Simulation summary

formula; symmetry; method; remark; density of states within about 0.2 eV of the Fermi level [states/eV per atom]
YRh2GeP; I4mm; r2SCAN+rVV10; -; 0.531
Y3CuAg2Al3; P-62m; LDA; -; 0.541
Mo2GaC; P-6m2; HSE06; doubtful: differences from other cells or methods may come from unequal k-meshes, smearings or other settings; 0.352
CuPtO3; Cmmm; WC; -; 0.486